Simulation summary

Ir₃Fe (space group Pm-3m, cubic), bismuth atom occupying an iron lattice site, 1 in 8 / DFT-PBEsol / length of lattice vector a: 3.808 Å / average distance from the impurity site to the 12 nearest atoms: 2.789 Å / change in cell volume per atom: 5.335 %
CdMgS₂ (space group P-4m2, tetragonal), (1 0 0) facet, 18.3 Å film / DFT-HSE06 / ionization energy: 6.72 eV
RaRhF6 (space group R-3m), (11-20) surface, 7.6 Å film / DFT-HSE06 / net magnetization: 0.12 μB per atom
Al₂Hf₃ (space group P4₂/mnm, tetragonal), (1 0 0) facet, 15.0 Å film / DFT-PBEsol / average DOS within approximately ±0.2 eV of the Fermi level: 1.095 states/eV per atom
La₅BaSb₆ (space group C2/m, monoclinic), (0 1 0) facet, 13.9 Å film / DFT-r2SCAN / vacuum work function: 3.95 eV
TiGa3O6 (space group R3) / rVV10 (remark: doubtful: it includes the strain energy of another functional's geometry) / alloy formation enthalpy from the R-3c parent compounds Ga₂O₃ and Ti₂O₃: 64.28 meV per atom
IrAl2 (space group P-62m) / TM / average DOS within approximately ±0.2 eV of the Fermi level: 0.239 states/eV per atom
D019 YAl3 (space group P63/mmc), Ga substituting for Al, 1 in 18 / DFT-PBEsol / substitution energy E_sub: -0.21 eV
Pt₃B (space group P6₃22, hexagonal), selenium atom occupying a boron lattice site, 1 in 6 / DFT (LDA) (remark: doubtful) / substitution energy E_sub: 2.08 eV
Pb6SSe2Te3 (space group P1), Bi substituting for Te (site 2 of 3), 1 in 6 / DFT-PBEsol / substitution energy E_sub: 1.41 eV
Ag₆Au₂Mn (space group C2/m, monoclinic), (1 0 0) facet, 11.7 Å film / HLE17 / net magnetization: 0.49 μB per atom
Ge₃Si (space group P2₁/m, monoclinic) / SG4 (remark: doubtful: the gap is so narrow that the bands may be crossed or inverted) / calculated Eg^dir: 0.088 eV
BaSnZnSb2 (space group Cc), neutral Sn-on-Zn antisite, 30-atom cell, from the pure elements / MACE-MPA-0 (machine-learned potential) / defect formation energy: 0.33 eV
NbZrHf₂N₄ (space group I-4m2, tetragonal), (1 0 0) facet, 4.5 Å film / DFT-PBEsol / vacuum work function: 2.84 eV
Mo₁₅Ta (space group Pm-3m, cubic), neutral molybdenum vacancy (site 1 of 4), 32-atom cell, Ta-rich / DFT-HSE06 (remark: doubtful: it includes the strain energy of another functional's geometry) / defect formation energy: 4.32 eV
Y3Ni2AuIn3 (space group P-62m), (10-10) surface, 13.0 Å film / DFT-r2SCAN (remark: doubtful) / average DOS within approximately ±0.2 eV of the Fermi level: 0.692 states/eV per atom
NiV2Se4 (space group C2/m), (010) surface, 6.7 Å film / r2SCAN+rVV10 / vacuum work function: 5.12 eV
CuIr₂O₆ (space group P4₂/mnm, tetragonal), fluorine atom occupying an oxygen lattice site (site 1 of 2), 1 in 24 / DFT-HSE06 (remark: doubtful: the cells may differ in a second way, such as a distortion that only some of them made, so their differences needn't come from the stated change) / substitution energy E_sub: -1.27 eV
MoHfO₄ (space group I4₁/amd, tetragonal), (1 1 0) facet, 7.0 Å film / DFT-r2SCAN / ionization energy: 4.09 eV
Ag₄NaCl₅ (space group I4/mmm, tetragonal), (1 0 0) facet, 5.8 Å film / DFT-HSE06 (remark: doubtful: the cells may differ in a second way, such as a distortion that only some of them made, so their differences needn't come from the stated change) / conduction band minimum below the vacuum level: 3.61 eV
Al₂In₂N₃P (space group P3m1, trigonal), (11-20) facet, 8.5 Å film / DFT-HSE06 / calculated band-gap energy: 0.99 eV
Ti₂CN (space group P3m1, trigonal), tin atom occupying a titanium lattice site (site 1 of 6), 1 in 24 / DFT-r2SCAN / average DOS within approximately ±0.4 eV of the Fermi level: 0.312 states/eV per atom
Co₄Hf₃Ge₄ (space group Immm, orthorhombic), neutral cobalt on the hafnium site (12-fold site), 33-atom cell / DFT-PBEsol / average DOS within approximately ±0.4 eV of the Fermi level: 0.780 states/eV per atom / electron spin polarization in an energy window around EF: -3.74 % / total spin magnetic moment of the cell: 1.284 μB / largest single-site spin moment (m_max): 0.946 μB
hafnium tritelluride (HfTe₃) (space group P2₁/m, monoclinic) / r2SCAN+rVV10 / average DOS within approximately ±0.4 eV of the Fermi level: 0.296 states/eV per atom